Calculated properties

crystal  space group  system  method  surface energy σ [J/m²]
CaWO$_{4}$ (calcium tungsten oxide)  I4$_{1}$/a  (1 0 1) surface plane, slab thickness = 14.2 Å  GGA-PBEsol  0.6
Co$_{2}$Ni$_{3}$Cu (0001) surface  P$\bar{3}$m1  slab thickness = 12.1 Å  GGA-PBEsol  2.1
Au$_{3}$Cu (10$\bar{1}$1) surface  P6$_{3}$/mmc  slab thickness = 10.1 Å  SevenNet-l3i5 (machine-learned potential)  0.9
AgCu7  I4/mmm  (100) surface, 7.3 Å film  r²SCAN  1.6